Crystal & Space group & Case & Functional & Energy to create a vacancy of the most electropositive constituent [eV] & Vacancy-induced change in total magnetic moment [Bohr magnetons] \\
\hline
α-Ta2C & P-3m1, trigonal & neutral vacancy on the tantalum sublattice (VTa) & DFT-r2SCAN & 5.46 & 0.00 \\